Simulation summary

r2SCAN+U gives Cs2UI4F2 (C2/m) a magnetisation of 0.060 T.

HSE06 hybrid DFT gives monoclinic Cs2CeTa2O7 (C2/m, #12) a sizes of the largest moments within atomic spheres (Ce) of 0.96 μB.